First-principles data

Crystal	Symmetry	Case	Functional	Remark	Energy of cleavage [J/m²]
monoclinic ZrSSe	C2/m	nanosheet, 1 ML	PET-MAD-S 1.6+D3(BJ) (machine-learned potential)	-	0.34
hexagonal ordered In0.5Ga0.5Se	P6_3mc	nanosheet, 4-layer stack	PET-OMAD-S+D3(BJ) (machine-learned potential)	-	0.50
NbSnSeS3	Pm	sheet, 2 layers	DFT-LDA	doubtful: it includes the strain energy of another functional's geometry	0.30
monoclinic NaGeI3	P2_1/m	nanosheet, 1 ML	PBE+D3(BJ)	-	0.28